First-principles data

ZnIrSbO6 (space group P42nm) by r2SCAN meta-GGA -> rms displacement at 298 K (O, c) 0.063 Å, rms displacement at 298 K (O, perpendicular to c) 0.077 Å